Calculated properties

[rev-vdW-DF2] amorphous SiO2 with 4.1 Si-CH3 per nm², band of the antisymmetric Si-C stretch of CH3 bonded to Si (mixed with the rock of CH3 bonded to Si; motion of the slab's own bonds; one mode per cell), cell area 1.5 nm² (remark: such values missed their lab check in r2SCAN+rVV10; one small patch, and a learned potential made the glass): harmonic wavenumber = 796 cm-1
[rev-vdW-DF2] otherwise hydrogen-covered silicon (110) face, band of the antisymmetric deformation of CH3 bonded to Ge (2 modes per cell) at the reacting site before the step CH3* + H* → CH4(g) (at two bonded surface atoms (Ge-CH3 and Ge-H)), cell area 1.3 nm²: harmonic wavenumber (intensity-weighted mean) = 1398 cm-1
[rev-vdW-DF2] bare (110)-oriented Mo, band of the rock of CH3 bonded to Si (mixed with the rock of CH3 bonded to Mo and Si; the higher in wavenumber of 2 such; one mode per cell) at the reacting site after the step SiMe3(NMe2) → SiMe3* + NMe2*, cell area 1.1 nm² (remark: such values missed their lab check in r2SCAN+rVV10; the product may have lower forms): harmonic wavenumber = 800 cm-1
[rev-vdW-DF2] bare (111)-oriented Al, band of the symmetric C-H stretch of CH3 bonded to C (2 modes per cell) at the reacting site after the step Ru(dmbd)(CO)3 → Ru(dmbd)(CO)2* + CO* (dmbd = 2,3-dimethylbutadiene), cell area 1.1 nm² (remark: such values missed their lab check in r2SCAN+rVV10; the product may have lower forms): harmonic wavenumber (intensity-weighted mean) = 2925 cm-1
[rev-vdW-DF2] amorphous InGaZnO4 with 6.9 OH/nm², band of the Hf-O stretch of O bonded to Hf and In (mixed with the In-O stretch of O bonded to Hf and In; one mode per cell) at the reacting site after the step O-H* + O-HfCl3* → (O)2HfCl2* + HCl (earlier: HfCl4 binds at O-H and loses Cl as HCl), cell area 1.2 nm² (remark: such values missed their lab check in r2SCAN+rVV10; one small patch, and a learned potential made the glass; the product may have lower forms): harmonic wavenumber = 841 cm-1
[GGA-PBEsol] bare (111)-oriented Ir, band of the Hf-N stretch of N bonded to two C and Hf (mixed with the rock of CH3 bonded to N; one mode per cell) at the reacting site after the step Hf(NMe2)4 → Hf(NMe2)3* + NMe2*, cell area 1.0 nm² (remark: such values missed their lab check in r2SCAN+rVV10; the product may have lower forms): harmonic wavenumber = 504 cm-1
[PBEsol at r2SCAN's lattice] zinc-blende InP (F-43m), C on P's site next to a vacancy of P, charge 0, C1 symmetry, local vibrational mode: the 2nd highest of 3: harmonic wavenumber (64-site cell, one k-point) = 521 cm-1
[GGA-PBEsol] Ge-I, Al_Ge-As_Ge associate, at the measured lattice, charge 0, C3v symmetry, local vibrational mode: the 2nd highest of 2, mainly a stretch of As-Al: harmonic wavenumber (64-site cell, one k-point) = 342 cm-1